Calculated properties

DFT (r2SCAN) gives Cu diffusion along the Σ7 (0001) twist grain boundary in hcp Ru (remark: this method missed its lab check) a migration barrier of the Cu_Ru–V_Ru complex in the [3-1-20] direction of 1.61 eV and a migration barrier of the Cu_Ru–V_Ru complex in the [-15-40] direction of 1.61 eV.